Calculations on 3C-SiC:OV⁰ at ε = (−0.3, −0.3, 0)% with ΔSCF r²SCAN yield a 0–0 transition energy of 1.198 eV. Calculations on OV⁰ in 3C-SiC with side C+C+C with VASP (PBE, k-mesh) yield a 0–0 transition energy of 0.8501 eV, a Huang–Rhys parameter S of 0.503 and a radiative lifetime τ_rad of 132 ns. Calculations on carbon-doped hBN (C replacing B at (0,0), (1,-1), (1,1) and N at (0,-1), (0,0), (1,1)) subjected to (+1, 0)% strain with our DFT code (PBE) yield a 0–0 transition energy of 1.846 eV, a Huang–Rhys parameter S of 1.56, a permanent dipole difference of the optical transition of 12.4 D and an energy of the triplet above the ground state of 1.55 eV. Calculations on the NV⁻ center in diamond under (−0.5, −0.5, 0)% strain with ΔSCF r²SCAN yield a 0–0 transition energy of 1.920 eV.